A (20-1) slab of NiPt3B2 (nickel platinum boride) in No. 12 (outermost layer Pt, subsurface PtB) was studied in DFT (r2SCAN), where its surface energy σ equals 1.45 J m⁻².
Within DFT (r2SCAN), a (10-10) slab of 8H-zinc sulphide (outermost layer half a layer of Zn2S2, subsurface Zn3S3) is found to have a surface energy σ of 0.89 J m⁻².
A (001) slab of TmBi2O4Br in No. 123 (outermost layer half a layer of Br, subsurface Bi) was studied in DFT (r2SCAN), where its surface energy σ equals 0.36 J m⁻².
The (001) surface of LaNiPdSi2 in I-4m2 (ending in half a plane of La over Si) was studied in DFT (r2SCAN), where its surface energy σ equals 1.55 J m⁻².
Within DFT (r2SCAN), the (100) surface of YCrO4 in I41/amd (ending in O over YCrO2) is found to have a surface energy σ of 0.59 J m⁻².
Within DFT (r2SCAN), the (101) surface of YScPd in Pnma (ending in YPd over Y) is found to have a surface energy σ of 1.28 J m⁻².
Within r²SCAN+U, a (201) slab of Ni3O4 (nickel oxide) in No. 65 (outermost layer O, subsurface Ni3O2) is found to have a surface energy σ of 1.23 J m⁻².
Within DFT (r2SCAN), a (001) slab of LuMoO4Br in No. 2 (outermost layer O, subsurface Br and Mo) is found to have a surface energy σ of 0.51 J m⁻².
Within DFT (r2SCAN), a (010) slab of silver tetrathiophosphate in No. 31 (outermost layer 2 S, subsurface 2 Ag) is found to have a surface energy σ of 0.18 J m⁻².
A (100) slab of In2Se5 (indium selenide) in No. 87 (outermost layer 2 Se, subsurface In2Se) was studied in r²SCAN+rVV10, where its surface energy σ equals 0.34 J m⁻².
A (100) slab of zincblende indium(III) antimonide (outermost layer half a layer of In, subsurface Sb) was studied in r²SCAN+rVV10, where its surface energy σ equals 0.67 J m⁻².
Within DFT (r2SCAN), the (001) surface of PdPt2 in I4/mmm (ending in half a plane of Pd over Pt) is found to have a surface energy σ of 2.07 J m⁻².
Within r²SCAN+rVV10, a (10-14) slab of YAgTeS in No. 166 (outermost layer S, subsurface Ag) is found to have a surface energy σ of 0.50 J m⁻².
The (100) surface of Co2Mn3O8 in Pmn21 (ending in Mn (out of MnO) over O (out of MnO) and O) was studied in r²SCAN+U, where its surface energy σ equals 1.87 J m⁻².
The (121) surface of La3Mg4Zn4 in Immm (ending in Mg over Zn) was studied in DFT (r2SCAN), where its surface energy σ equals 0.85 J m⁻².
The (10-11) surface of SrAl2H2 in P-3m1 (ending in H over Al) was studied in DFT (r2SCAN), where its surface energy σ equals 0.92 J m⁻².
Within r²SCAN+rVV10, a (010) slab of Nd(NH2SO3)3·2H2O in No. 2 (outermost layer 3 H, subsurface NH2O, O, N, O, H, HSO, O, S, O and NHSO) is found to have a surface energy σ of 0.26 J m⁻².
The (110) surface of Zr4Fe4Si7 in I4/mmm (ending in half a plane of Si over half a plane of Fe, half a plane of Si and 2 Si) was studied in DFT (r2SCAN), where its surface energy σ equals 2.18 J m⁻².
Within DFT (r2SCAN), a (01-12) slab of Sc2Co3Ir intermetallic in No. 166 (outermost layer half a layer of Co, subsurface Sc) is found to have a surface energy σ of 2.10 J m⁻².
A (201) slab of Y3Se4 (yttrium selenide) in No. 12 (outermost layer Se, subsurface Y) was studied in r²SCAN+rVV10, where its surface energy σ equals 0.66 J m⁻².
The (01-1) surface of GeV2O6 in P-1 (ending in half a plane of O over VO) was studied in DFT (r2SCAN), where its surface energy σ equals 0.47 J m⁻².
Within DFT (r2SCAN), a (130) slab of Sr2ZnHfS5 (strontium zinc hafnium sulfide) in No. 36 (outermost layer S, subsurface S and S) is found to have a surface energy σ of 0.64 J m⁻².
A (010) slab of BaMg2Ti2O7 (barium magnesium titanium oxide) in No. 44 (outermost layer half a layer of BaO, subsurface TiO2) was studied in DFT (r2SCAN), where its surface energy σ equals 1.41 J m⁻².
A (10-10) slab of Dy3CuGeS7 in No. 173 (outermost layer S, subsurface S and Dy) was studied in DFT (r2SCAN), where its surface energy σ equals 0.68 J m⁻².